Calculated properties

gaseous SiMe(vinyl), name: methyl(vinyl)silicon by binary-encounter-Bethe (BEB) theory on G0W0 levels//ωB97X-D3(BJ) (remark: this method missed its lab check) -> peak total electron-impact ionization cross section 12.5 Å²